{"formula": "amorphous InGaZnO₄ with a low mass density of 5.24 g cm⁻³", "case": "O atom (bonded to 1 Ga and 2 Zn; 3.41 Å from the defect) at an O vacancy holding one H (charge -1; as H on metal; the missing O was bonded to 2 Ga and 1 Zn; nearest metals Ga at 1.8 Å, Ga at 1.9 Å, Zn at 2.4 Å, Zn at 3.1 Å and Zn at 3.3 Å)", "xc": "LAK on r²SCAN geometries", "remark": "such values missed their lab check; a learned potential made the glass; metals trap two of the electrons, and in HSE06 such forms are almost never as stable as charge +1", "¹⁷O quadrupolar coupling constant C_Q [MHz]": 4.26}